DFT results

According to PBEsol, CoSe (P6₃/mmc) (remark: without LO-TO splitting) has a highest phonon wavenumber at q = 0 (without LO–TO splitting) of 255 cm^-1. At the PET-MAD-S 1.6 (machine-learned potential) level, NiCu2 (I4/mmm) (+0.8% biaxial strain in the (001) plane) (remark: without LO-TO splitting) shows a highest phonon wavenumber at q = 0 (without LO–TO splitting) of 251 cm^-1. According to MACE-MPA-0 (machine-learned potential), Ta₂VN₃ (P6̄) (remark: without LO-TO splitting) has a highest phonon wavenumber at q = 0 (without LO–TO splitting) of 480 cm^-1. According to PBE, ordered Hf₀.₅Ti₀.₅N (Pmmn) (-2% biaxial strain in the (001) plane) (remark: without LO-TO splitting) has a highest phonon wavenumber at q = 0 (without LO–TO splitting) of 589 cm^-1. At the PBE level, ordered Si₀.₅Sn₀.₅ (C2/c) (+1% biaxial strain in the (001) plane, other dimensions held) (remark: without LO-TO splitting) shows a highest phonon wavenumber at q = 0 (without LO–TO splitting) of 445 cm^-1. At the PBEsol level, Li₂InSn (Fm3̄m) (remark: without LO-TO splitting) shows a highest phonon wavenumber at q = 0 (without LO–TO splitting) of 294 cm^-1. At the PBE+D3(BJ) level, BiGaSeTe₂ (R3m) (remark: without LO-TO splitting) shows a highest phonon wavenumber at q = 0 (without LO–TO splitting) of 173 cm^-1. At the optB88-vdW level, CdI2-type IrTe₂ (remark: without LO-TO splitting) shows a highest phonon wavenumber at q = 0 (without LO–TO splitting) of 159 cm^-1.